| formula | symmetry | theory | result |
|---|---|---|---|
| Pd4BiAs2 | P4_2/mnm | r²SCAN | imaginary part of the interband dielectric function at 0.5 eV 79; imaginary part of the interband dielectric function at 0.75 eV 57; imaginary part of the interband dielectric function at 1 eV 45; imaginary part of the interband dielectric function at 1.25 eV 47; imaginary part of the interband dielectric function at 1.5 eV 35; imaginary part of the interband dielectric function at 2 eV 22 |
| MgCu5Zn4 | P4/mmm | r²SCAN | wavelength of the reflectance dip 530 nm; reflectance at the local minimum of the reflection spectrum 47 % |